Calculations on V<sub>Sn</sub>[0] in hexagonal Ti<sub>6</sub>PtSn<sub>2</sub> (space group P-62m, No. 189) (periodic cell with 27 atoms) with hybrid DFT (HSE06) yield a mean density of states in a window of roughly ±0.4 eV centred on E<sub>F</sub> of 0.723 states/eV per atom.
Calculations on cubic Sn<sub>3</sub>CdS<sub>4</sub> (space group Pm-3m, No. 221) with DFT (r2SCAN) yield a mean density of states in a window of roughly ±0.4 eV centred on E<sub>F</sub> of 0.129 states/eV per atom.
With BLYP, we obtain for Y4N3 (space group Pm-3m) a mean density of states in a window of roughly ±0.4 eV centred on E<sub>F</sub> of 0.344 states/eV per atom.
With DFT (r2SCAN), we obtain for Rh<sub>Pd</sub>[0] in tetragonal RuRh<sub>5</sub>Pd<sub>2</sub> (space group I4/mmm, No. 139) (periodic cell with 32 atoms) a mean density of states in a window of roughly ±0.4 eV centred on E<sub>F</sub> of 1.258 states/eV per atom.
Calculations on Pt<sub>Cu</sub> in cubic PdCu<sub>4</sub>Sb (space group F-43m, No. 216) (1 in every 16 substituted) with hybrid DFT (HSE06) yield a mean density of states in a window of roughly ±0.4 eV centred on E<sub>F</sub> of 0.340 states/eV per atom.
With r²SCAN+SOC, we obtain for Pd<sub>Cu</sub>[0] in orthorhombic Y<sub>4</sub>Pd<sub>3</sub>Cu (space group Pmm2, No. 25) (periodic cell with 32 atoms) a mean density of states in a window of roughly ±0.4 eV centred on E<sub>F</sub> of 0.637 states/eV per atom.
Calculations on tetragonal Zr<sub>3</sub>Pt<sub>5</sub> (space group P4/mmm, No. 123) with DFT (r2SCAN) yield a mean density of states in a window of roughly ±0.4 eV centred on E<sub>F</sub> of 0.428 states/eV per atom.
With LDA (VWN), we obtain for Ca3InO (space group Pm-3m) a mean density of states in a window of roughly ±0.4 eV centred on E<sub>F</sub> of 0.562 states/eV per atom.
With OFR2, we obtain for Zn<sub>Cu</sub> in cubic GdAuCu<sub>4</sub> (space group F-43m, No. 216) (1 in every 16 substituted) a mean density of states in a window of roughly ±0.4 eV centred on E<sub>F</sub> of 0.475 states/eV per atom, a DOS spin polarization near E<sub>F</sub> of -8.18 %, a total spin moment m<sub>s</sub> of the cell of 28.44 Bohr magnetons and a max. atomic spin moment m<sub>s</sub> of 6.681 Bohr magnetons.
With DFT (PBEsol), we obtain for monoclinic Cu<sub>2</sub>HgSiSeTe<sub>3</sub> (space group Cm, No. 8) a mean density of states in a window of roughly ±0.4 eV centred on E<sub>F</sub> of 0.107 states/eV per atom.
With DFT (PBEsol), we obtain for Cr4AgZnTe5Se3 (space group Cm) a mean density of states in a window of roughly ±0.4 eV centred on E<sub>F</sub> of 0.300 states/eV per atom, a DOS spin polarization near E<sub>F</sub> of 50.06 %, a max. atomic spin moment m<sub>s</sub> of 2.934 Bohr magnetons and an enthalpy of mixing ΔH<sub>mix</sub> from the F-43m end members Cr<sub>4</sub>AgZnTe<sub>8</sub> and Cr<sub>4</sub>AgZnSe<sub>8</sub> of 19.80 meV per atom.
With vdW-DF3-opt1, we obtain for V<sub>Rh</sub>[0] (site 1 of 2) in tetragonal Rh<sub>3</sub>Cu (space group I4/mmm, No. 139) (periodic cell with 32 atoms) a mean density of states in a window of roughly ±0.4 eV centred on E<sub>F</sub> of 1.327 states/eV per atom.
Calculations on N<sub>Se</sub> in tetragonal Ti<sub>5</sub>Se<sub>4</sub> (space group I4/m, No. 87) (1 in every 12 substituted) with DFT (PBEsol) yield a mean density of states in a window of roughly ±0.4 eV centred on E<sub>F</sub> of 0.736 states/eV per atom.
With r²SCAN+SOC, we obtain for rhombohedral Au<sub>3</sub>In<sub>3</sub>Sn (space group R-3, No. 148) a mean density of states in a window of roughly ±0.4 eV centred on E<sub>F</sub> of 0.383 states/eV per atom.
Calculations on V<sub>Pt</sub>[0] in tetragonal CaPdPtGe<sub>2</sub> (space group I-4m2, No. 119) (periodic cell with 25 atoms) with HISS yield a mean density of states in a window of roughly ±0.4 eV centred on E<sub>F</sub> of 0.374 states/eV per atom.
Calculations on orthorhombic AgCu<sub>5</sub> (space group Cmmm, No. 65) with HISS yield a mean density of states in a window of roughly ±0.4 eV centred on E<sub>F</sub> of 0.219 states/eV per atom.
With DFT-LDA, we obtain for O<sub>N</sub> (site 1 of 2) in trigonal Hf<sub>8</sub>C<sub>3</sub>As<sub>2</sub>N<sub>3</sub> (space group P-3m1, No. 164) (16.7% O doping) a mean density of states in a window of roughly ±0.4 eV centred on E<sub>F</sub> of 0.245 states/eV per atom.
Calculations on Hf<sub>Zr</sub> in hexagonal ZrNi<sub>3</sub>Ge<sub>2</sub> (space group P6<sub>3</sub>/mmc, No. 194) (1 in every 6 substituted) with OFR2 yield a mean density of states in a window of roughly ±0.4 eV centred on E<sub>F</sub> of 0.630 states/eV per atom.
Calculations on monoclinic NbW<sub>2</sub>Mo<sub>8</sub> (space group C2/m, No. 12) with hybrid DFT (HSE06) yield a mean density of states in a window of roughly ±0.4 eV centred on E<sub>F</sub> of 0.409 states/eV per atom.
With r²SCAN+rVV10, we obtain for Ta<sub>Mo</sub> (site 2 of 3) in trigonal TiMo<sub>3</sub>S<sub>2</sub>Se<sub>6</sub> (space group P3m1, No. 156) (1 in every 12 substituted) a mean density of states in a window of roughly ±0.4 eV centred on E<sub>F</sub> of 0.209 states/eV per atom.
With HSE03, we obtain for Se<sub>N</sub> in hexagonal Hf<sub>4</sub>ZnN<sub>2</sub>S (space group P-6m2, No. 187) (1 in every 8 substituted) a mean density of states in a window of roughly ±0.4 eV centred on E<sub>F</sub> of 0.294 states/eV per atom.
Calculations on Au<sub>Al</sub> in D03 triiron aluminide (1 in every 8 substituted) with DFT (r2SCAN) yield a mean density of states in a window of roughly ±0.4 eV centred on E<sub>F</sub> of 0.775 states/eV per atom, a DOS spin polarization near E<sub>F</sub> of -57.68 %, a total spin moment m<sub>s</sub> of the cell of 61.39 Bohr magnetons and a max. atomic spin moment m<sub>s</sub> of 2.759 Bohr magnetons.
Calculations on hexagonal FePd<sub>3</sub> (space group P6<sub>3</sub>/mmc, No. 194) with HISS (remark: doubtful: the cells may be in different spin or electronic states, so their differences needn't come from the stated change) yield a mean density of states in a window of roughly ±0.4 eV centred on E<sub>F</sub> of 0.325 states/eV per atom, a DOS spin polarization near E<sub>F</sub> of -40.61 % and a max. atomic spin moment m<sub>s</sub> of 3.898 Bohr magnetons. Measurements on FePd3 (Cu3Au type, Pm-3m) find an ordered moment of 2.7 μB (for Fe).
With DFT (r2SCAN), we obtain for Mg<sub>V</sub> in rhombohedral vanadium sesquioxide (1 in every 16 substituted) a mean density of states in a window of roughly ±0.4 eV centred on E<sub>F</sub> of 0.433 states/eV per atom, a DOS spin polarization near E<sub>F</sub> of 99.33 %, a total spin moment m<sub>s</sub> of the cell of 29 Bohr magnetons and a max. atomic spin moment m<sub>s</sub> of 1.686 Bohr magnetons.
Calculations on orthorhombic Au<sub>3</sub>AgBi<sub>2</sub>In<sub>2</sub> (space group Pmmm, No. 47) with optB88-vdW yield a mean density of states in a window of roughly ±0.4 eV centred on E<sub>F</sub> of 0.396 states/eV per atom.
Calculations on Cd<sub>V</sub> in orthorhombic CaV<sub>2</sub>O<sub>4</sub> (space group Cmcm, No. 63) (1 in every 12 substituted) with mBEEF yield a mean density of states in a window of roughly ±0.4 eV centred on E<sub>F</sub> of 0.335 states/eV per atom, a DOS spin polarization near E<sub>F</sub> of 100 %, a total spin moment m<sub>s</sub> of the cell of 21 Bohr magnetons and a max. atomic spin moment m<sub>s</sub> of 2.012 Bohr magnetons.
Calculations on Re<sub>Ti</sub> in cubic Laves phase TiCo<sub>2</sub> (12.5% Re doping) with DFT (r2SCAN) yield a mean density of states in a window of roughly ±0.4 eV centred on E<sub>F</sub> of 1.006 states/eV per atom, a DOS spin polarization near E<sub>F</sub> of -46.16 %, a total spin moment m<sub>s</sub> of the cell of 17.94 Bohr magnetons and a max. atomic spin moment m<sub>s</sub> of 1.614 Bohr magnetons.
Calculations on orthorhombic ordered ScSe<sub>0.8</sub>S<sub>0.2</sub> (space group Immm, No. 71) with MS-PBEl yield a mean density of states in a window of roughly ±0.4 eV centred on E<sub>F</sub> of 0.588 states/eV per atom.
Calculations on Cu<sub>Pd</sub>[0] (next to 6 Cu, 3 In and 3 Pd) in monoclinic Pd<sub>4</sub>Cu<sub>3</sub>In<sub>2</sub> (space group C2/m, No. 12) (periodic cell with 36 atoms) with DFT (r2SCAN) yield a mean density of states in a window of roughly ±0.4 eV centred on E<sub>F</sub> of 0.329 states/eV per atom.
Calculations on Ru<sub>Ta</sub>[0] in tetragonal TaRu<sub>5</sub>Al<sub>4</sub> (space group P4/mmm, No. 123) (periodic cell with 40 atoms) with HISS yield a mean density of states in a window of roughly ±0.4 eV centred on E<sub>F</sub> of 0.438 states/eV per atom.
With r²SCAN+D3(BJ), we obtain for trigonal TaPt<sub>2</sub>S<sub>2</sub>Se<sub>4</sub> (space group P3m1, No. 156) a mean density of states in a window of roughly ±0.4 eV centred on E<sub>F</sub> of 0.236 states/eV per atom.
With DFT (PBEsol), we obtain for V<sub>Nb</sub>[0] (site 1 of 2) in trigonal Hf<sub>2</sub>TaNb<sub>3</sub>C<sub>6</sub> (space group P-3m1, No. 164) (periodic cell with 36 atoms) a mean density of states in a window of roughly ±0.4 eV centred on E<sub>F</sub> of 0.285 states/eV per atom.